When the reaction (CH3)2NNH2* → N(CH3)2* + NH2* on Mo(110) precovered with 1.1 PhMe per nm² (1.75 nm² cell) is calculated with RPBE//rev-vdW-DF2 (remark: the clean surface's cell may differ in width), the transition-state destabilization relative to the clean surface, both energies referenced to the gas (positive = less stable) is 0.24 eV.
We ran optB88-vdW//rev-vdW-DF2 on O transfer to the surface (MoO<sub>2</sub>Cl<sub>2</sub>* → MoOCl<sub>2</sub>* + O*) on the Si-terminated Mo<sub>3</sub>Si(110) slab with a preadsorbed I layer of 5.9 atoms nm⁻² (1.35 nm² cell) (remark: the same calculation in rev-vdW-DF2 missed its lab check on clean surfaces' barriers; the barrier may be far too high, as the path may not begin at the reactant's lowest pose; the saddle has no imaginary mode on a rigid slab; the layer rearranges into a higher form than its reference, and a lower one may exist; it binds differently on the clean surface) and found that its transition-state destabilization relative to the clean surface, both energies referenced to the gas (positive = less stable) is 2.25 eV.
When SiH<sub>4</sub>* → SiH<sub>3</sub>* + H* on Co/Si-terminated CoSi(100) with 1.9 EtCp/nm² preadsorbed (1.56 nm² cell) is calculated with rev-vdW-DF2 (remark: this method missed its lab check on clean surfaces' barriers; the saddle has no imaginary mode on a rigid slab; the saddle is mainly another motion than the bond's breaking; the clean surface's value is doubtful; the clean surface's cell may differ in width), the transition-state destabilization relative to the clean surface, both energies referenced to the gas (positive = less stable) is -0.13 eV.
When the surface reaction CH<sub>3</sub>CH(CH<sub>3</sub>)OH* → CH<sub>3</sub>CH(CH<sub>3</sub>)O* + H* over Rh(111) at a Me-amd coverage of 2.5 per nm² (1.57 nm² cell, Me-amd: N,N'-dimethylacetamidinate) is calculated with RPBE//rev-vdW-DF2 (remark: it binds differently on the clean surface; the clean surface's cell may differ in width), the transition-state destabilization relative to the clean surface, both energies referenced to the gas (positive = less stable) is 0.61 eV.
We ran r2SCAN+rVV10//rev-vdW-DF2 on the H<sub>2</sub>* → 2H* step on Ru(10-15) precovered with N,N'-dimethylacetamidinate (Me-amd) at 2.4 per nm² (1.69 nm² cell, Me-amd: N,N'-dimethylacetamidinate) (remark: the same calculation in rev-vdW-DF2 missed its lab check on clean surfaces' barriers; the clean surface's cell may differ in width) and found that its transition-state destabilization relative to the clean surface, both energies referenced to the gas (positive = less stable) is 0.33 eV.
When the reaction H2* + I* → HI* + H* on Al-terminated Al3Ti(110) precovered with 6.4 I per nm² (1.4 nm² cell) is calculated with rev-vdW-DF2 (remark: this method missed its lab check on clean surfaces' barriers; the layer has a lower arrangement that the search missed; the surface itself rearranges; the clean surface was searched harder than the layer; a reactant or product has no intact minimum), the transition-state destabilization relative to the clean surface, both energies referenced to the gas (positive = less stable) is 0.35 eV.
When the reaction Ir(EtCp)(cod)* → Ir(cyclo[C(CHCH3)CHCHCHCH])(cod)* + H* on Ir(211) precovered with 7.7 O per nm² (1.82 nm² cell, cod: 1,5-cyclooctadiene) is calculated with RPBE//rev-vdW-DF2 (remark: the clean surface was searched harder than the layer; it binds differently on the clean surface), the transition-state destabilization relative to the clean surface, both energies referenced to the gas (positive = less stable) is 0.72 eV.
When the reaction AlH3(N(CH3)3)* → AlH2(N(CH3)3)* + H* on Al-terminated RuAl(100) precovered with 2.5 (EtCp) per nm² (1.61 nm² cell) is calculated with r2SCAN+rVV10//rev-vdW-DF2 (remark: the same calculation in rev-vdW-DF2 missed its lab check on clean surfaces' barriers; the layer rearranges into a higher form than its reference, and a lower one may exist; the search may have missed a lower arrangement of the layer; the clean surface's cell may differ in width), the transition-state destabilization relative to the clean surface, both energies referenced to the gas (positive = less stable) is 0.93 eV.
When the reaction Si3H8* → SiH3SiH2* + SiH3* on Ni/Si-terminated NiSi(111) precovered with 1.9 dmap per nm² (1.54 nm² cell, dmap: 1-dimethylamino-2-propoxide) is calculated with r2SCAN+rVV10//rev-vdW-DF2 (remark: the same calculation in rev-vdW-DF2 missed its lab check on clean surfaces' barriers; the layer has a lower arrangement that the search missed; getting through the layer probably has a higher barrier; only an estimate, as no saddle converged; the clean surface's cell may differ in width), the transition-state destabilization relative to the clean surface, both energies referenced to the gas (positive = less stable) is 0.10 eV.
We ran RPBE//rev-vdW-DF2 on chlorine transfer to the surface (MoCl<sub>5</sub>* → MoCl<sub>4</sub>* + Cl*) on tetragonal MoSi<sub>2</sub>(112) with Si termination and an initial Cl adatom density of 6.5 nm⁻² (1.24 nm² cell) (remark: the barrier may be far too high, as the path may not begin at the reactant's lowest pose; the saddle has no imaginary mode on a rigid slab; the surface itself rearranges; the layer rearranges into a higher form than its reference, and a lower one may exist; may include a further rebuilding of the surface; the saddle is mainly another motion than the bond's breaking; it binds differently on the clean surface; further bonds break past the saddle) and found that its transition-state destabilization relative to the clean surface, both energies referenced to the gas (positive = less stable) is 5.78 eV.
When the elementary step SiH<sub>2</sub>I<sub>2</sub>* → SiH<sub>2</sub>I* + I* on the Si-precovered (15.8 per nm²) Si-terminated PtSi(011) surface, axes b < a < c (1.58 nm² cell) is calculated with RPBE//rev-vdW-DF2 (remark: the search may have missed a lower arrangement of the layer; it binds differently on the clean surface), the transition-state destabilization relative to the clean surface, both energies referenced to the gas (positive = less stable) is 0.19 eV.
When the reaction SiH3N(CH3)2* → SiH2N(CH3)2* + H* on Si-terminated CoSi2(111) precovered with 9.0 Cl per nm² (1.12 nm² cell) is calculated with r2SCAN+rVV10//rev-vdW-DF2 (remark: the same calculation in rev-vdW-DF2 missed its lab check on clean surfaces' barriers; the surface itself rearranges; the layer rearranges into a higher form than its reference, and a lower one may exist; may include a further rebuilding of the surface; the clean surface was searched harder than the layer; it binds differently on the clean surface; the clean surface's value is doubtful), the transition-state destabilization relative to the clean surface, both energies referenced to the gas (positive = less stable) is 1.96 eV.
When the reaction SiH3CH3* → CH3* + SiH3* on Si-terminated tetragonal WSi2(112) precovered with 12.9 O per nm² (1.24 nm² cell) is calculated with r2SCAN+rVV10//rev-vdW-DF2 (remark: the same calculation in rev-vdW-DF2 missed its lab check on clean surfaces' barriers; the surface itself rearranges; the layer rearranges into a higher form than its reference, and a lower one may exist; may include a further rebuilding of the surface; it binds differently on the clean surface), the transition-state destabilization relative to the clean surface, both energies referenced to the gas (positive = less stable) is 1.92 eV.
We ran rev-vdW-DF2 on the reaction SiF4* → SiF3* + F* on Ru/Si-terminated CsCl-type RuSi(110) precovered with 12.3 F per nm² (0.97 nm² cell) (remark: this method missed its lab check on clean surfaces' barriers; the layer has a lower arrangement that the search missed; the surface itself rearranges; counts from the reactant's rearranged layer; may include a further rebuilding of the surface; it binds differently on the clean surface) and found that its transition-state destabilization relative to the clean surface, both energies referenced to the gas (positive = less stable) is 1.07 eV.
We ran RPBE//rev-vdW-DF2 on the reaction Nb(CH3)3Cl2* → Nb(CH2)(CH3)2Cl2* + H* on Si-terminated NbSi2(10-12) precovered with 13.7 Si per nm² (1.53 nm² cell) (remark: the layer has a lower arrangement that the search missed; it binds differently on the clean surface) and found that its transition-state destabilization relative to the clean surface, both energies referenced to the gas (positive = less stable) is 0.46 eV.